DFT results

Na2AuP (Cmcm) by optB86b-vdW => density 5.31 g/cm3, energy above the convex hull of competing phases -81 meV per atom
Zr2HfSc (P-6m2) by PBE => density 7.21 g/cm3, energy above the convex hull of competing phases 17 meV per atom, cohesive energy of the solid 5.74 eV per atom, N(EF) 1.10 per eV per atom
BeMgC (P63/mmc) by r²SCAN => density 2.64 g/cm3, energy above the convex hull of competing phases 176 meV per atom, cohesive energy of the solid 4.34 eV per atom
MgCdSnSe4 (Pnma) by r²SCAN => density 5.13 g/cm3, energy above the convex hull of competing phases 24 meV per atom, cohesive energy of the solid 3.11 eV per atom